First-principles data

| Compound | System | Functional | Remark | ΔBE(In 3d) relative to the In mean in the defect-free film [eV] |
|---|---|---|---|---|
| low-density amorphous InGaZnO4 (5.53 g/cm³) | In atom (with a share of the trapped electrons; neighbours O at 2.16, 2.23, 2.28 and 2.42 Å; nearest metal In at 2.86 Å; 3.99 Å from the defect) at interstitial H (charge -1; as a hydroxyl; nearest metals Zn at 2.5 Å, Zn at 2.5 Å, In at 2.6 Å, Ga at 2.7 Å and Ga at 2.9 Å) | r2SCAN ΔSCF | not checked against measurements; a learned potential made the glass; metals trap two of the electrons, and in HSE06 such forms are almost never as stable as charge +1; without the cell's charged background, about 0.2 eV higher per unit of positive charge | 0.09 |